Calculated properties

r²SCAN gives Al₃As₆Ga₂In [No. 156] (+1.6% uniaxial strain along [11-20]) a directional harmonic mean hole mass ⟨1/m_h*⟩⁻¹ of 0.259 mₑ, a strain energy of 1.994 meV per atom and a uniaxial stress (tension positive) of 1.713 GPa. GGA-PBEsol gives Co₂Ni₈PdPt [No. 12] a calculated band gap E_g of 0.0 eV. GGA-PBEsol predicts that BeCd₇S₆Se₂ [No. 156] has a directional harmonic mean hole mass ⟨1/m_h*⟩⁻¹ of 0.385 mₑ. GGA-PBEsol predicts that Sc4Li3Zn [P4/mmm] (remark: without LO-TO splitting) has a highest phonon wavenumber at q = 0 (without LO–TO splitting) of 371 cm-1.